hexagonal SiTa2V3 (11-20) (space group P6_3/mmc) by PBEsol => E_vac − E_F 3.84 eV
RbBa7Ru16O48 (space group P-31m) by r2SCAN => computed E_gap 0.00 eV
UPd2Al3 (space group P6/mmm) by r2SCAN => crystal density 8.33 g/cm^3, signed distance to the hull of all other phases (positive above) -31 meV/atom, cohesive energy 4.80 eV atom⁻¹, total density of states (TDOS) at E_F 0.31 per eV per atom
orthorhombic Ba2O7Ta2 (0 1 0) (space group Cmcm) by r2SCAN => H2O adsorption energy -0.71 eV
tetragonal Nb5Se2 (space group I4/mmm) by r²SCAN+rVV10 => V/N 18.9 A^3/atom
orthorhombic LuOsTm (space group Pnma) by r2SCAN => V/N 22.2 A^3/atom
tetragonal Se4SiZn2 (space group I-42m), neutral selenium monovacancy by HSE06 => total magnetic moment difference (cell with one vacancy minus perfect cell) 0.00 Bohr magnetons
KAgSn3 (space group I4mm), (110) surface by r²SCAN+rVV10 => E_vac − E_F 3.70 eV